DFT results

DD-RSH-CAM with spin-orbit coupling predicts that Ca2 Li1 Mg11 N12 Sr3 Y1 in Cm has a calculated bandgap energy of 3.5 eV.
DFT-r2SCAN gives C5 Ta5 W2 in I4/mmm a magnetization M of 0.0 Bohr magnetons per atom.
DFT-HSE06 gives Ba2 Ho1 O6 Ta1 in Fm-3m a mass density of 7.95 g/cc and a signed distance to the hull of all other phases (positive above) of -65 meV/atom.
DFT-r2SCAN gives the Fe1 Mn2 Rh4 Sb1 (001) surface in Pmmn a vacuum work function of 4.4 eV.
DFT-HSE06 gives MgO in Fm-3m a calculated bandgap energy of 6.6 eV. In the lab, it shows a band gap of 7.8 eV (direct).
DFT-r2SCAN gives the (110) surface of Ca10(CO3)(PO4)6 in P1 a specific surface energy of 0.8 J/m^2.
DFT-r2SCAN predicts that Cs1 Ga1 Sb4 in Pnma has a modulus of elasticity in shear of 16 GPa and a modulus of elasticity of 39 GPa.
r2SCAN+rVV10 gives a neutral selenium vacancy (V_Se) in Ba1 Cd1 Se2 in Pnma a vacancy-induced change in total magnetic moment of 0.00 μ_B.